Computed values

Within DFT-PBEsol, the band of the rock of CH3 bonded to N (the 3rd highest in wavenumber of 4 such; 5 modes per cell) at the reacting site after the step O-SiMe3* + SiH(NMe2)3 → O-SiH(NMe2)2* + SiMe3(NMe2) (earlier: SiMe3(NMe2) binds at O-H and loses NMe2 as HNMe2) on α-cristobalite SiO2(101) with 4.9 single silanols per nm² (1.6 nm² cell) (remark: not checked against measurements; the product may have lower forms; rough, from few k-points) is found to have an integrated IR absorption intensity per cell, summed over both in-plane polarisations of 170 km/mol.